Formula; Symmetry; Case; Method; Remark; Result
strontium calcium oxide (SrCaO2); R-3m, #166; (21-34) face, top layer SrCaO2, then SrCaO2, from the bulk band edges; r²SCAN; -; ionization potential 4.11 eV
SrZr4(AsO4)6; R-3; Sr vacancy; r2SCAN with HSE06 band edges; -; "no. of unpaired electrons for defect charge +2 0.00; no. of unpaired electrons for defect charge +1 1; no. of unpaired electrons for defect charge 0 0.00; no. of unpaired electrons for defect charge -1 1; no. of unpaired electrons for defect charge -2 0.00"
barium lanthanum copper sulfide (BaLaCuS3); Pnma, #62; (001) face, top layer Cu, then S, from the bulk band edges; r²SCAN; -; electron affinity (EA) 3.40 eV
wurtzite AlN; P63mc; C on N's site next to Mg on Al's site; PBE0; "C_N–Mg_Al(+4) can rearrange into a lower defect; C_N–Mg_Al(+4) may not be converged"; (4+/0) defect level above the top of the valence band 1.24 eV